Computed values

1. tetragonal Rb2MnI4 (I4/mmm, no. 139): PBEsol+DMFT (remark: not the ground state) largest lasting moment of a d shell in the paramagnet 4.834 μB, largest instantaneous moment of a d shell 4.851 μB
2. Sr2Mg2ZnHg3Si4 (Cm), Cm order with 50% unlike pairs: PET-OMAD-S (machine-learned potential) energy relative to the Cm order with 39% unlike pairs -0.028 meV/atom